DFT results

| Compound | Case | Functional | Remark | Result |
|---|---|---|---|---|
| the gas-phase reaction Nb(NEtMe)5 → NbH(NEtMe)4 + MeN=CHMe | - | r2SCAN-D4//PBE0-D3(BJ) | not checked against measurements | activation enthalpy at 298 K (one step) 135.2 kJ/mol |
| rutile tin dioxide | Mg substitutional on Sn (Mg(Sn)), charge +1, spin 3/2, about Cs symmetry, nucleus: Sn with 6 O at 2.06 to 2.10 Å, 4.26 Å from the atom with the most spin, mean of 2 alike | hybrid DFT (HSE06) | a lower, rearranged state exists; the ground state is unsure; the isotropic part lacks core polarization | isotropic ¹¹⁹Sn hyperfine coupling a 6.86 MHz; axial ¹¹⁹Sn hyperfine coupling b (A∥ = a + 2b) -0.37 MHz |